{"compound": "reaction Ru(C6H6)(tmm)(g) + 2 N2H4(g) → Ru(s) + C6H6(g) + 4 HCN(g) + 5 H2(g)", "system": "tmm: trimethylenemethane", "method": "RPBE//rev-vdW-DF2", "remark": "this method missed its lab check, putting depositions too far uphill", "electronic reaction energy [eV]": 2.38, "reaction free energy with each gas at 1 bar (200 °C) [eV]": -3.61, "reaction free energy with each gas at 1 bar (300 °C) [eV]": -4.58, "reaction free energy with each gas at 1 bar (400 °C) [eV]": -5.57}
{"compound": "Cu", "space_group": "Fm-3m", "system": "La substituting for Cu at the unstable stacking fault for 1/6[11-2] slip on (111)", "method": "PBEsol on r2SCAN geometries", "remark": "not checked against measurements", "segregation energy (on the site nearest the fault plane, negative if bound) [eV]": -0.308}
{"compound": "two-atom system of uncharged V and Ir in free space", "system": "lowest electronic state found, unrestricted calculation", "method": "scalar-relativistic r2SCAN", "expectation value of S² (0.7 Å apart)": 2.04, "expectation value of S² (0.8 Å apart)": 2.03, "expectation value of S² (0.9 Å apart)": 2.03, "expectation value of S² (1 Å apart)": 2.04, "expectation value of S² (1.1 Å apart)": 2.04, "expectation value of S² (1.2 Å apart)": 2.02}
{"compound": "gas-phase DEA channel Mg(CF3)2 + e⁻ → Mg(CF3) + CF3⁻", "method": "r2SCAN-D4//ωB97X-D3(BJ)", "remark": "not checked against measurements", "thermochemical threshold energy at 0 K [eV]": 0.95}